DFT results

At the MACE-MPA-0 (machine-learned potential) level, Nb8C3N5 in No. 38 (+1.5% uniaxial strain along [010]) shows a cell volume per atom of 11.3 Å³/atom.
At the rev-vdW-DF2 level, a freestanding sheet of Nb2PdS6 (+2% biaxial strain in its plane) shows a vacuum work function of 5.88 eV.
According to PET-MAD-S 1.6 (machine-learned potential), Cu3NbTi2 in No. 156 (at 15 GPa) has a cell volume per atom of 13.2 Å³/atom.
At the GGA-PBE level, CuAu-ordered In0.5Ga0.5Sb shows a lowest zone-center optical phonon frequency (negative if imaginary) of 44.12 1/cm.